DD-RSH-CAM run on GaAlSb2 (P-4m2), Nb on Ga's site, an ordered alloy finished: nearest-neighbour Nb–Sb distance, charge state 0 = 2.72 Å, Nb off-site displacement, q = 0 = 0.04 Å